Simulation summary

r2SCAN, quasi-harmonic to first order predicts that Mg6ZnBe5Si6O24 (P1, #1) has a mean linear thermal expansion at 300 K by r2SCAN of 2.2 10⁻⁶/K, a mean linear thermal expansion from 300 to 1000 K by r2SCAN of 4.2 10⁻⁶/K, a mean Grüneisen parameter at 300 K by r2SCAN of 0.38 and a thermal pressure coefficient at 300 K by r2SCAN of 0.92 MPa/K.